{"compound": "hexagonal lanthanum oxide", "system": "(N_O–Si_La) defect complex, charge +1, spin 1/2, on the O site with 6 La at a mean 2.73 Å, about Cs symmetry, nucleus: La with 6 O at 2.37 to 2.68 Å and 1 N at 2.69 Å, 2.69 Å from the atom with the most spin, mean of 2 alike", "method": "PBEsol on HSE06 geometries", "remark": "this charge is never the stable one", "net spin on the atom (in its Voronoi cell) [electrons]": -0.001}
{"compound": "aluminum antimonide", "space_group": "F-43m, cubic", "system": "substitutional S on the Sb site at the Sb-core 30° Shockley partial, Burgers vector 1/6⟨112⟩, line along ⟨110⟩, glide plane (111), core structure: glide set, with its core atoms paired along the line, one defect per 17.5 Å of line", "method": "HSE06 on r²SCAN geometries", "remark": "not checked against measurements; includes the potential of a charged line, which depends on the cell", "transition level above the bulk valence band (+1/-1, at the core) [eV]": 0.28}
{"compound": "Ge dangling bond (backed by two Si and one Ge) with N in place of the Ge near the interface of SiO2 on relaxed Si0.25Ge0.75(001)", "system": "Si0.25Ge0.75 side of interface 1, d = 0.9 Å", "method": "DFT (r2SCAN)", "remark": "one site in one model; one charge is only metastable; the same calculation in HSE06 missed its lab check", "transition level above valence band of Si0.25Ge0.75 (0/-1) [eV]": 0.58, "transition level above valence band of Si0.25Ge0.75 (0/-2) [eV]": 0.58, "transition level above valence band of Si0.25Ge0.75 (-1/-2) [eV]": 0.58}
{"compound": "bare TiN(100) surface", "system": "surface Ti atom (bonded to 5 N, and to Cl of the adsorbate; level with the adsorbate-free surface's top heavy atom) beside reacted SiH3Cl (split into SiH3 (on N and Ti) and Cl (on Ti)), surface concentration Γ = 0.86 nm⁻²", "method": "RPBE ΔSCF on r²SCAN+rVV10 geometries", "remark": "its lab check passed, but had no case like this; other products may be lower", "core-level Ti 2p3/2 binding-energy shift (relative to the substrate's own line) [eV]": 0.15}
{"compound": "magnesium oxide", "system": "(Li_Mg–Na_Mg) defect complex, charge -1, spin 1/2, about Cs symmetry, nucleus: Mg with 6 O at 2.03 to 2.12 Å, 2.11 Å from the atom with the most spin", "method": "r²SCAN on HSE06 geometries", "remark": "HSE06, which gave the structure, may spread the hole too far", "quadrupole coupling eQVzz/h of ²⁵Mg [MHz]": -2.26, "net spin on the atom (in its Voronoi cell) [electrons]": 0.000}
{"compound": "baddeleyite (zirconia)", "system": "point defect Pd_Zr, μ_tot(q = +2) = 2 μB, μ_tot(q = +1) = 1 μB, q = +2 in a metastable atomic configuration", "method": "hybrid DFT (HSE06)", "remark": "the same atoms are lower as another defect; such values missed their lab check", "effective phonon energy (charge +2, along the +2/+1 configuration coordinate) [meV]": 31, "relaxation energy (charge +1, from the geometry of charge +2) [eV]": 1.21, "Huang Rhys factor (charge +1, from the geometry of charge +2)": 29, "effective phonon energy (charge +1, along the +2/+1 configuration coordinate) [meV]": 36, "emission width at 0 K (electron capture at charge +2) [eV]": 0.56}
{"compound": "gallium arsenide", "system": "(Zn_Ga–Va_As) defect complex, μ_tot(q = 0) = 0 μB, μ_tot(q = -1) = 1 μB, q = 0 in a metastable atomic configuration", "method": "HISS", "remark": "one charge is never the lowest (negative U); this method missed its lab check", "transition level above valence band (0/-1) [eV]": 1.33, "transition level below conduction band (0/-1) [eV]": 0.38}
{"compound": "(100)-oriented freestanding β-Ga2O3 (C2/m) film 6 cation layers thick", "system": "indexed on a 12.2 × 3.0 × 5.8 Å cell, 2×1 cell, bare, 2 Mg for Ga and 1 O vacancy per 35 Å² cell, dopants in the second cation layer", "method": "r²SCAN+rVV10", "remark": "not checked against measurements", "mean change on doping in the bond vectors of cation layer 1 (counted from the face near the dopants) [Å]": 0.14, "mean change on doping in the bond vectors of cation layer 2 (counted from the face near the dopants) [Å]": 0.64, "mean change on doping in the bond vectors of cation layer 3 (counted from the face near the dopants) [Å]": 0.06, "mean change on doping in the bond vectors of cation layer 4 (counted from the face near the dopants) [Å]": 0.01, "mean change on doping in the bond vectors of cation layer 5 (counted from the face near the dopants) [Å]": 0.00, "mean change on doping in the bond vectors of cation layer 6 (counted from the face near the dopants) [Å]": 0.00}
{"compound": "GaP (F-43m) at 6.25% Zn occupancy of the Ga site (1.5×10²¹ Zn atoms per cm³)", "system": "periodically doped with neutral impurities, r2SCAN cell parameters from before doping, excluding SOC", "method": "LAK on r²SCAN geometries", "remark": "the same calculation in HSE06 missed its lab check", "theoretical change in the band gap on doping (between the host-like band edges) [eV]": -0.031}
{"compound": "2H-WS2", "space_group": "P63/mmc", "system": "Cl on S's site next to Mo on W's site, 2H polytype, at the measured lattice, charge +1, atom: Cl with 1 Mo at 2.46 Å, 2 W at 2.46 Å and 7 S at 3.16 to 3.18 Å, part of the defect", "method": "HSE06 ΔSCF on r²SCAN geometries", "remark": "such values missed their lab check, which had only other elements", "core-level Cl 2p binding-energy shift (relative to Cl on S's site at charge +1) [eV]": -0.11}
{"compound": "the aqueous cleavage of the Si-Si bond of SiH2F-SiH3 (a cluster model of silicon) by OH⁻ with N(CH3)4⁺", "system": "3 further explicit waters, etchant at 1 mol/L, its parts already together, associative path", "method": "ωB97M-V/SMD//B3LYP-D4", "remark": "this method missed its lab check; no saddle was found, so a constrained structure stands in for it", "electronic energy of the first transition state relative to the separated reactants (Si-O forms) [kJ/mol]": -23.8}
{"compound": "IGZO", "space_group": "P2/m, monoclinic", "system": "(Hf_In–Va_Ga) defect complex, cations ordered, In site with 6 O at a mean 2.19 Å, net moment 0 μB at charge +2 and 1 μB at charge +1, taken in its metastable configuration at charge +2 and at charge +1", "method": "hybrid DFT (HSE06)", "remark": "the same atoms are lower as another defect; the spin is unsure; may be a broken-symmetry spin state; such values missed their lab check", "emission width at 0 K (electron capture at charge +2) [eV]": 0.48}